First-principles data

[optB88-vdW//rev-vdW-DF2] the reaction CH3C(CH2)CH2* → tmm* + H* on Mo(111), tmm: trimethylenemethane (remark: not checked against measurements): surface reaction energy ΔE, each adsorbate in its own cell = -0.43 eV
[optB88-vdW//rev-vdW-DF2] the reaction AlH(CH3)2F* → AlH(CH3)2* + F* on Al-terminated γ-TiAl(110) (remark: this method puts whole depositions too far uphill): surface reaction energy ΔE, each adsorbate in its own cell = 0.45 eV